tetragonal WSi2 (No. 139), C11b structure, under a constant hydrostatic tension of 2 GPa, in tension along [100], other stresses relaxed, stress and strain counted from the hydrostatic state
functional: r²SCAN
σ_true at 1% tensile strain: 4.00 GPa
σ_true at 2.5% tensile strain: 9.58 GPa
σ_true at 5% tensile strain: 17.8 GPa
σ_true at 7.5% tensile strain: 24.9 GPa
σ_true at 10% tensile strain: 31.0 GPa
σ_true at 12.5% tensile strain: 36.0 GPa

TiN(111) bearing a full monolayer of O on the next N sites, one third of them capped with H, vs. amorphous SiO2 at 4.1 OH/nm², initial uptake of tricarbonyl(trimethylenemethane)ruthenium after the inhibitor (dimethylamino)trimethylsilane (100 Pa; a layer with a one-molecule gap in each cell wherever it stays), precursor at 10 Pa
functional: transition-state theory on rev-vdW-DF2//r2SCAN+rVV10 (no better than guessing on published processes)
remark: this method missed its lab check on sticking probabilities; first steps on ideal surfaces, not a film's selectivity; one patch of a glass that a learned potential made; the limits are for a further step that takes 1 s or no time; the reference surface relaxed to a lower form; the slab has a lower form; this approach missed its lab check on selectivity; uptake on SiO2 is rough; uptake on oxidised TiN is rough
lower bound of log10 of the oxidized-TiN-to-SiO2 uptake-rate ratio at 250 °C: 2.5
log10(r_ox-TiN/r_SiO2) upper bound (250 °C): 5.0

gas-phase protolysis Pt(CH3)2(cod) + CH3OH → Pt(CH3O)(CH3)(cod) + CH4, cod: 1,5-cyclooctadiene
functional: transition-state theory with Eckart tunneling on PW6B95-D3(BJ)//ωB97X-D3(BJ)
remark: the same calculation in ωB97M-V missed its lab check on rates
log10 k_HPL at 100 °C (k in cm³/molecule/s): -32.4
log10 k_HPL at 200 °C (k in cm³/molecule/s): -28.9
log10 k_HPL at 300 °C (k in cm³/molecule/s): -26.5
log10 k_HPL at 400 °C (k in cm³/molecule/s): -24.7

hydroxylated monoclinic ZrO2(-111) facet bearing 4.5 bridging OH groups per square nanometer, reaction O-H* + MoO2Br2 → O-MoO2Br* + HBr, 1.33 nm² cell
functional: r2SCAN+rVV10
remark: this method missed its lab check on barriers; includes a rearrangement of the surface; the adsorbed molecule has a nearly broken bond
reaction barrier from the adsorbed state: 0.61 eV

an isolated pair of neutral S and Mo atoms, lowest electronic state found, relative to the separate atoms
functional: scalar-relativistic ωB97M-V
remark: not checked against measurements
interaction energy at a separation of 1.1 Å: 68.82 eV
interaction energy at a separation of 1.2 Å: 43.53 eV
interaction energy at a separation of 1.3 Å: 26.62 eV
interaction energy at a separation of 1.4 Å: 15.15 eV
interaction energy at a separation of 1.5 Å: 7.710 eV
interaction energy at a separation of 1.6 Å: 2.922 eV

polar o-ZrO2 (Pca21) with 12.5% La on the cation sublattice in adjacent-site clusters and 3.12% compensating vacancies on the O sublattice, stress-free, Zr28La4O62 cell
functional: r²SCAN
remark: not checked against measurements; the polar phase is strongly distorted
cell parameter a: 5.319 angstrom
b lattice parameter: 5.147 angstrom
unit-cell parameter c: 5.197 angstrom

clean TiN(100), reaction [C4H7O]* + Mo(cht)(CO)3 → [C4H7O]Mo(cht)(CO)2* + CO (Mo(cht)(CO)3 = tricarbonyl(cycloheptatriene)molybdenum) at a full inhibitor layer of butanal (bound by butanal → C4H7O* + ½ H2; 5.6 per nm²), less one molecule per cell,, 1.78 nm² cell, gas at 10 Pa
functional: transition-state theory on rev-vdW-DF2//r2SCAN+rVV10
remark: not checked against measurements; a spectator ligand has slipped on or left its metal; from a constrained structure, not a true saddle; with estimated vibrations
log10 of the reactive sticking coefficient at 250 °C: -23.3

the reaction Si3H8* → SiH3SiH2SiH2* + H* on Si-terminated Mo5Si3(110)
functional: r2SCAN+rVV10//rev-vdW-DF2
remark: the same calculation in rev-vdW-DF2 missed its lab check; it probably has a faster way to split; no saddle, as the path falls straight to the products; a reactant or product has no intact minimum; further bonds break past the saddle
E_max(proposed path) − E(gas-phase reactant): -2.15 eV